Calculated properties

At the PBE0-D3(BJ)//ωB97X-D3(BJ) level, the gas-phase dissociative ionization e⁻ + TaCl3(OiPr)2 → TaCl3(OiPr)⁺ + OiPr + 2 e⁻ (remark: not checked against measurements) shows a 0 K thermochemical limit for the reaction of 10.43 eV. According to r2SCAN-D4//ωB97X-D3(BJ), the gas-phase dissociative electron attachment e⁻ + SiF3(hmds) → SiF2(hmds) + F⁻ (hmds: bis(trimethylsilyl)amido) (remark: not checked against measurements) has a 0 K thermochemical limit for the reaction of 3.58 eV. At the r2SCAN-D4//ωB97X-D3(BJ) level, the gas-phase dissociative ionization e⁻ + WCl4(OiPr)2 → WCl3(OiPr)2 + Cl⁺ + 2 e⁻ (remark: not checked against measurements) shows a 0 K thermochemical limit for the reaction of 15.96 eV. According to r2SCAN-D4//ωB97X-D3(BJ), the gas-phase dissociative ionization e⁻ + Si(OMe)3(Me-amd) → Si(OMe)3 + Me-amd⁺ (rearranged) + 2 e⁻ (Me-amd: N,N'-dimethylacetamidinato) (remark: not checked against measurements) has a 0 K thermochemical limit for the reaction of 12.29 eV. At the CCSD(T)//ωB97X-D3(BJ) level, the gas-phase ion-pair formation e⁻ + SiMe2F(NHSiMe3) → SiMeF(NHSiMe3)⁺ + CH3⁻ + e⁻ (remark: not checked against measurements) shows a 0 K thermochemical limit for the reaction of 10.03 eV. According to B2GP-PLYP-D3(BJ)//ωB97X-D3(BJ), the gas-phase dissociative electron attachment e⁻ + ZrH(vinyl)3 → ZrH(vinyl)2⁻ (rearranged) + C2H3 (remark: not checked against measurements; a ground state's spin is unsure) has a 0 K thermochemical limit for the reaction of 2.83 eV. At the r2SCAN-D4//ωB97X-D3(BJ) level, ion-pair production in the gas phase (e + GaCl2(NiPr2) → GaCl(NiPr2)⁺ + Cl⁻ + e) (remark: not checked against measurements) shows a 0 K thermochemical limit for the reaction of 7.23 eV. At the CCSD(T)//ωB97X-D3(BJ) level, the gas-phase dissociative electron attachment e⁻ + GeMe3(NSi2H6) → GeMe2(NSi2H6) + CH3⁻ (remark: not checked against measurements) shows a 0 K thermochemical limit for the reaction of 3.40 eV. At the CCSD(T)//ωB97X-D3(BJ) level, the gas-phase dissociative electron attachment e⁻ + CuCp(CO) → Cu(CO) + Cp⁻ (remark: not checked against measurements) shows a 0 K thermochemical limit for the reaction of 2.49 eV. At the ωB97M-V//ωB97X-D3(BJ) level, the gas-phase dissociative electron attachment e⁻ + BH(tBu)2 → B(tBu)2 + H⁻ (remark: not checked against measurements) shows a 0 K thermochemical limit for the reaction of 3.68 eV. At the CCSD(T)//ωB97X-D3(BJ) level, the gas-phase electron-impact dissociative ionization e + TaCl3Br2 → TaCl3Br⁺ + Br + 2e (remark: not checked against measurements) shows a 0 K thermochemical limit for the reaction of 9.96 eV. At the PBE0-D3(BJ)//ωB97X-D3(BJ) level, the gas-phase dissociative electron attachment e⁻ + SbH2(NEt2) → SbH(NEt2) + H⁻ (remark: not checked against measurements) shows a 0 K thermochemical limit for the reaction of 1.93 eV. At the CCSD(T)//ωB97X-D3(BJ) level, the gas-phase dissociative ionization e⁻ + CuCl(NMe3) → CuCl⁺ + NMe3 + 2 e⁻ (remark: not checked against measurements) shows a 0 K thermochemical limit for the reaction of 12.34 eV. According to CCSD(T)//ωB97X-D3(BJ), Ni(CO)2(PH3)⁻ formation through loss of neutral CO in DEA to gaseous Ni(CO)3(PH3) (remark: not checked against measurements; some of this molecule's thresholds have a large triples correction) has a 0 K thermochemical limit for the reaction of 0.79 eV. According to PBE0-D3(BJ)//ωB97X-D3(BJ), the gas-phase ion-pair formation e⁻ + Hf(OMe)4(OMe2) → Hf(OMe)3(OMe2)⁺ + OCH3⁻ + e⁻ (remark: not checked against measurements) has a 0 K thermochemical limit for the reaction of 7.59 eV. According to CCSD(T)//ωB97X-D3(BJ), the gas-phase dissociative electron attachment e⁻ + VCl3(NHMe) → VCl2(NHMe) + Cl⁻ (remark: not checked against measurements; some of this molecule's thresholds have a large triples correction) has a 0 K thermochemical limit for the reaction of 0.08 eV.